Task: estimate the PBEsol result for ScBiO2Te [I4mm] (-1% biaxial strain in the (110) plane).
Answer: E(ε) − E(0) 2.193 meV per atom and ⟨σ_∥⟩ (tension positive) -1.817 GPa

Task: estimate the PBEsol+SOC result for MoAlN₂ [No. 123] (at the lattice parameters of MoVN₂).
Answer: average Fermi velocity 5.503 10⁵ m/s